Simulation summary

formula & symmetry & system & functional & WF [eV] \\
\hline
(201) FeGa surface & P4/mmm & - & r²SCAN & 4.2 \\
(105) Al2OsRe2 surface & I4/mmm & - & r²SCAN & 4.9 \\
(110) full-Heusler Fe2GaTa surface & - & - & r²SCAN & 4.7 \\
(211) AlNi2 surface & Fm-3m & spin-unpolarized & PBEsol & 4.2 \\
(111) CdIn2Li surface & P4/mmm & - & r²SCAN & 3.9 \\
Hf6O & P-31c & (11-22) surface & r²SCAN & 3.9 \\
(102) Si5TaW2 surface & P4/mmm & - & r²SCAN & 4.8 \\
(10-17) Ir3SbSr2 surface & R-3m & - & r²SCAN & 3.0 \\